With TASK, we obtain for a silicon monovacancy near the interface of SiO2 with the (111) face of silicon (1.9 Å into the Si from interface 1, at a site bonded to 4 Si) (remark: one site in one model; one charge is only metastable; a nearby site is lower; a lower state of another sort isn't counted; the same calculation in HSE06 missed its lab check) a thermodynamic charge-state transition energy (+1/0) from the top of the silicon valence band of -0.11 eV. Calculations on an O vacancy near the interface of HfO2/SiO2 on Si(001) (model 2) (3.1 Å into the amorphous HfO2 from interface 3, the second interface of SiO2 with HfO2, at a site bonded to 3 Hf) with HISS (remark: one site in one model; not converged with the cell's size; the same calculation in HSE06 missed its lab check) yield a thermodynamic charge-state transition energy (+1/0) from the top of the silicon valence band of 1.25 eV.